First-principles data

Q: What does PBEsol give for ScTi4In5 (space group P4/mmm) (remark: without LO-TO splitting)?
A: The highest zone-center phonon frequency is 236 cm-1.

Task: estimate the PBEsol result for monoclinic BiSb3Te6 (space group P2_1/m) (remark: without LO-TO splitting).
Answer: highest zone-center phonon frequency 162 cm-1

Q: What does SevenNet-0 (machine-learned potential) give for orthorhombic Bi2SeO6 (space group Ccce) (remark: without LO-TO splitting)?
A: The highest zone-center phonon frequency is 796 cm-1.

Q: What does PET-OMAD-S (machine-learned potential) give for Y5InTe4 (space group I4/m) (remark: without LO-TO splitting)?
A: The highest zone-center phonon frequency is 180 cm-1.

Task: estimate the SevenNet-0 (machine-learned potential) result for SnSi2Ge3 (space group C2/m) (remark: without LO-TO splitting).
Answer: highest zone-center phonon frequency 388 cm-1

Task: estimate the EAM (force field) result for FeCoPt4Ni4 (space group P4mm) (remark: doubtful: it relaxed to a cell whose proportions differ from the given one's by over 8%; without LO-TO splitting).
Answer: highest zone-center phonon frequency 310 cm-1

Q: What does MACE-MPA-0 (machine-learned potential) give for orthorhombic SrSiO3 (space group Pna2_1) (remark: without LO-TO splitting)?
A: The highest zone-center phonon frequency is 1018 cm-1.

Task: estimate the MACE-MPA-0 (machine-learned potential) result for orthorhombic HfPt2Cu (space group Pmmn) (remark: without LO-TO splitting).
Answer: highest zone-center phonon frequency 170 cm-1

Task: estimate the MACE-MPA-0 (machine-learned potential) result for Nb3V3Pt2 (space group R32) (remark: without LO-TO splitting).
Answer: highest zone-center phonon frequency 217 cm-1

Task: estimate the MACE-MPA-0 (machine-learned potential) result for trigonal Pb2SnSSe2 (space group P-3m1) (remark: without LO-TO splitting).
Answer: highest zone-center phonon frequency 205 cm-1

Q: What does r2SCAN give for FeIr5In4 (space group P4/mmm) (remark: without LO-TO splitting)?
A: The highest zone-center phonon frequency is 259 cm-1.

Q: What does r2SCAN give for orthorhombic Mn6Co5Ge (space group Cmmm) (remark: without LO-TO splitting)?
A: The highest zone-center phonon frequency is 305 cm-1.

Q: What does PBEsol give for In2VO5 (space group Cmcm) (remark: without LO-TO splitting)?
A: The highest zone-center phonon frequency is 733 cm-1.

Q: What does PBEsol give for orthorhombic TaNb2 (space group Cmmm) (remark: without LO-TO splitting)?
A: The highest zone-center phonon frequency is 209 cm-1.

Q: What does PBEsol give for MgHfZrZn (space group P4mm) (remark: without LO-TO splitting)?
A: The highest zone-center phonon frequency is 235 cm-1.

Task: estimate the MACE-MPA-0 (machine-learned potential) result for tetragonal Ni2AuCu (space group P4mm) (remark: without LO-TO splitting).
Answer: highest zone-center phonon frequency 234 cm-1

Task: estimate the PBEsol result for Cd3Zn3S4Se2 (space group C2) (remark: without LO-TO splitting).
Answer: highest zone-center phonon frequency 303 cm-1

Q: What does PET-OMat-S (machine-learned potential) give for trigonal MoPd2Au2 (space group P-3m1) (remark: without LO-TO splitting)?
A: The highest zone-center phonon frequency is 218 cm-1.

Q: What does rVV10 give for monoclinic ZrTi2SnSe8 (space group C2/m) (remark: without LO-TO splitting)?
A: The highest zone-center phonon frequency is 255 cm-1.

Task: estimate the SevenNet-0 (machine-learned potential) result for rhombohedral Co4Cu (space group R-3m) (remark: without LO-TO splitting).
Answer: highest zone-center phonon frequency 270 cm-1

Task: estimate the PET-OMAD-S (machine-learned potential) result for rhombohedral Mg4PdAu2 (space group R-3m) (remark: without LO-TO splitting).
Answer: highest zone-center phonon frequency 280 cm-1

Q: What does PBEsol give for tetragonal ordered Ta0.125Nb0.875 (space group I4/mmm) (remark: without LO-TO splitting)?
A: The highest zone-center phonon frequency is 217 cm-1.

Task: estimate the PBEsol result for rhombohedral IrCo4Ni2 (space group R3m) (remark: without LO-TO splitting).
Answer: highest zone-center phonon frequency 295 cm-1

Task: estimate the LDA result for NiHfAs2 (space group P4/nmm) (remark: without LO-TO splitting).
Answer: highest zone-center phonon frequency 266 cm-1